First-principles data

crystal	symmetry	case	functional	remark	result
Co2CuIn4	C2/m	-	r2SCAN meta-GGA	-	mean density of states in a window of roughly ±0.2 eV centred on EF 0.457 states/eV per atom; degree of spin polarisation around EF -28.97 %; max. atomic spin moment ms 1.665 Bohr magnetons
AlSBr	C2/m	-	HSE06+D3	-	shortest Al nearest-neighbor distance 2.242 Å
Pb₃SnS₄	C2/c	[001] axis strained uniaxially by -1.5%	r2SCAN meta-GGA	-	volume per atom 26.0 Å³/atom
Ba₆SnO₈	Fm-3m	-	SevenNet-l3i5 (machine-learned potential)	-	longitudinal wave speed cL in a polycrystal 4.678 km s⁻¹; S-wave velocity of the polycrystalline material 2.630 km s⁻¹; Debye characteristic temperature from elastic data 312.5 K
ZrHfSnS₆	P3m1	-	r2SCAN+rVV10	-	volume per atom 22.7 Å³/atom
ScZrFeGe₂	C2/m	-	r2SCAN meta-GGA	-	Debye characteristic temperature from elastic data 451.8 K
Rb₂CsRhF₆	Fm-3m	-	M08-SO	-	calculated energy band gap 7.93 eV
TiSb₃P	Pm	[010] axis strained uniaxially by +2%	HSE06 hybrid DFT	doubtful	strain-induced change in total energy 2.871 meV per atom